Computed values

With r²SCAN+rVV10, we obtain for Ir1 Os1 Sb1 Sn1 Ta2 in #160 a density of 13.87 g cm⁻³ and a cohesive energy Ec of 6.99 eV/atom.
With DD-r²SCANH, we obtain for B6 Be4 O12 S1 in #217 a DD-r²SCANH direct–fundamental gap difference Eg,dir − Eg of 0.00 eV.
With DFT (r2SCAN), we obtain for Ta1 W1(001) surface in #65 a surface formation energy of 3.10 J/m².
With DFT (r2SCAN), we obtain for Co1 Mn3 in #71 a modulus of rigidity of 68 GPa and a modulus of elasticity of 170 GPa.